* Ga$_2$O$_3$ in the amorphous phase, O atom (bonded to 3 Ga; 3.81 Å from the defect) at interstitial H (charge -1; as a hydroxyl; nearest metals Ga at 2.5 Å, Ga at 2.5 Å, Ga at 2.7 Å, Ga at 2.9 Å and Ga at 3.1 Å): LAK on r²SCAN geometries (remark: such values missed their lab check; a learned potential made the glass; metals trap two of the electrons) quadrupole coupling C_Q of ¹⁷O 5.36 MHz
* amorphous phase of In-Ga-Zn-O with 3:1:1 cation stoichiometry, O atom (bonded to 2 In, 1 Ga and 1 Zn; 3.47 Å from the defect) at an O vacancy holding two H (charge +2; as one H on metal and a hydroxyl; the missing O was bonded to 4 In; nearest metals In at 2.1 Å, In at 2.5 Å, In at 2.6 Å, In at 3.1 Å and In at 3.7 Å): r2SCAN (remark: such values missed their lab check; a learned potential made the glass) quadrupole coupling C_Q of ¹⁷O 2.45 MHz, field-gradient asymmetry η 0.54
* amorphous In-Zn oxide (In:Zn = 5:1), O atom (bonded to 2 In and 1 Zn; 2.90 Å from the defect) at an O vacancy (charge 0; the missing O was bonded to 2 In and 2 Zn; nearest metals In at 1.6 Å, Zn at 1.9 Å, In at 2.2 Å, Zn at 2.7 Å and In at 3.8 Å): LAK on r²SCAN geometries (remark: such values missed their lab check; a learned potential made the glass; it may ionize in a larger cell) quadrupole coupling C_Q of ¹⁷O 4.67 MHz
* amorphous In-Ga-Zn oxide (In:Ga:Zn = 2:1:3), O atom (bonded to 2 Ga and 1 Zn; 3.15 Å from the defect) at an O vacancy holding one H (charge -1; as H on metal; the missing O was bonded to 3 In; nearest metals In at 2.1 Å, In at 2.6 Å, In at 2.6 Å, Ga at 2.6 Å and Ga at 3.1 Å): HSE06 on r²SCAN geometries (remark: such values missed their lab check; a learned potential made the glass; the structure isn't a minimum in HSE06; it may ionize in a larger cell; metals trap two of the electrons, and in HSE06 such forms are almost never as stable as charge +1) quadrupole coupling C_Q of ¹⁷O 4.92 MHz
* amorphous Ga-Zn mixed oxide with a molar Ga-to-Zn ratio of 2:1, O atom (neighbours Ga at 1.85 Å (which has 4 O), Ga at 1.93 Å (3 O), Zn at 2.08 Å (4 O); 3.7 Å from the defect) at an O vacancy holding one H (charge -1; as H on metal; the missing O was bonded to 2 Ga and 1 Zn; nearest metals Ga at 1.8 Å, Ga at 1.9 Å, Ga at 3.1 Å, Ga at 3.1 Å and Zn at 3.3 Å): HSE06 on r²SCAN geometries (remark: such values missed their lab check; a learned potential made the glass; metals trap two of the electrons; the sign means little, as η is near 1) quadrupole coupling C_Q of ¹⁷O 5.84 MHz, field-gradient asymmetry η 0.98
* amorphous In-Ga oxide (In:Ga = 1:1), O atom (bonded to 4 In; 2.83 Å from the defect) at an O vacancy with one H 2.6 Å away (charge -1; as H on metal; the missing O was bonded to 2 In and 1 Ga; the metals nearest to the vacant site are Ga at 1.6 Å, In at 1.9 Å, In at 2.0 Å, Ga at 3.6 Å and In at 3.7 Å): r2SCAN (remark: such values missed their lab check; a learned potential made the glass; metals trap two of the electrons, and in HSE06 such forms are almost never as stable as charge +1) quadrupole coupling C_Q of ¹⁷O 2.78 MHz, field-gradient asymmetry η 0.46
* amorphous In-Ga mixed oxide with a molar In-to-Ga ratio of 1:5, O atom (neighbours Ga at 1.88 Å (which has 5 O), Ga at 1.90 Å (5 O), Ga at 1.97 Å (4 O); 2.43 Å from the defect) at interstitial H (charge -1; as H on metal; nearest metals Ga at 1.6 Å, Ga at 1.7 Å, Ga at 2.7 Å, Ga at 3.1 Å and Ga at 3.1 Å): LAK on r²SCAN geometries (remark: such values missed their lab check; a learned potential made the glass; usually not the lowest form at this charge) quadrupole coupling C_Q of ¹⁷O 5.46 MHz, field-gradient asymmetry η 0.44
* amorphous phase of In-Ga-Zn-O with 2:3:1 cation stoichiometry, O atom (bonded to 3 Ga at 1.87 to 1.95 Å), defect-free, quenched sample 4: r²SCAN with semicore states (remark: such values missed their lab check; a learned potential made the glass) quadrupole coupling C_Q of ¹⁷O 5.67 MHz
* amorphous Ga-Zn mixed oxide with a molar Ga-to-Zn ratio of 1:5, O atom (bonded to 1 Ga and 3 Zn; 2.44 Å from the defect) at an O vacancy (charge +2; the missing O was bonded to 5 Zn; nearest metals Zn at 2.3 Å, Zn at 2.3 Å, Zn at 2.4 Å, Zn at 2.6 Å and Zn at 2.7 Å): r2SCAN (remark: such values missed their lab check; a learned potential made the glass; includes a lasting rearrangement of the glass) quadrupole coupling C_Q of ¹⁷O -3.55 MHz, field-gradient asymmetry η 0.52
* amorphous phase of In-Ga-Zn-O with 2:1:2 cation stoichiometry, O atom (bonded to 3 In and 1 Zn at 1.97 to 2.23 Å), defect-free, quenched sample 6: LAK on r²SCAN geometries (remark: such values missed their lab check; a learned potential made the glass; the sign means little, as η is near 1) quadrupole coupling C_Q of ¹⁷O -1.74 MHz
* amorphous Ga-Zn mixed oxide with a molar Ga-to-Zn ratio of 5:1, O atom (bonded to 3 Ga and 1 Zn at 1.87 to 2.18 Å), defect-free, quenched sample 5: LAK on r²SCAN geometries (remark: such values missed their lab check; a learned potential made the glass) quadrupole coupling C_Q of ¹⁷O -2.75 MHz
* amorphous phase of In-Ga-Zn-O with 3:2:1 cation stoichiometry, O atom (bonded to 2 In and 2 Ga at 1.88 to 2.29 Å), defect-free, quenched sample 7: r²SCAN with semicore states (remark: such values missed their lab check; a learned potential made the glass) quadrupole coupling C_Q of ¹⁷O 3.29 MHz
* amorphous Ga-Zn mixed oxide with a molar Ga-to-Zn ratio of 1:2, O atom (bonded to 4 Zn; 2.80 Å from the defect) at an O vacancy (charge 0; the missing O was bonded to 1 Ga and 3 Zn; nearest metals Zn at 1.4 Å, Zn at 1.8 Å, Zn at 1.8 Å, Ga at 3.2 Å and Zn at 3.2 Å): HSE06 on r²SCAN geometries (remark: such values missed their lab check; a learned potential made the glass; includes a lasting rearrangement of the glass) quadrupole coupling C_Q of ¹⁷O 1.72 MHz
* In$_2$O$_3$ in the amorphous phase, O atom (bonded to 3 In; 2.77 Å from the defect) at interstitial H (charge -1; as H on metal; nearest metals In at 1.9 Å, In at 2.1 Å, In at 2.9 Å, In at 3.3 Å and In at 3.4 Å): r2SCAN (remark: such values missed their lab check; a learned potential made the glass; usually not the lowest form at this charge) quadrupole coupling C_Q of ¹⁷O 4.94 MHz, field-gradient asymmetry η 0.50
* amorphous In-Zn mixed oxide with a molar In-to-Zn ratio of 2:1, O atom (bonded to 4 In; 3.66 Å from the defect) at an O vacancy (charge 0; the missing O was bonded to 3 In and 1 Zn; nearest metals In at 2.0 Å, In at 2.1 Å, In at 2.5 Å, Zn at 2.8 Å and In at 3.0 Å): LAK on r²SCAN geometries (remark: such values missed their lab check; a learned potential made the glass; it may ionize in a larger cell) quadrupole coupling C_Q of ¹⁷O 1.58 MHz
* InGaZnO$_4$ in the amorphous phase, O atom (bonded to 1 In, 1 Ga and 1 Zn; 3.08 Å from the defect) at an O vacancy with one H 4.2 Å away (charge -1; as H on metal; the missing O was bonded to 2 In, 1 Ga and 1 Zn; the metals nearest to the vacant site are In at 1.6 Å, In at 2.0 Å, Zn at 2.2 Å, Ga at 3.3 Å and Ga at 3.4 Å): HSE06 on r²SCAN geometries (remark: such values missed their lab check; a learned potential made the glass; metals trap two of the electrons, and in HSE06 such forms are almost never as stable as charge +1) quadrupole coupling C_Q of ¹⁷O 4.96 MHz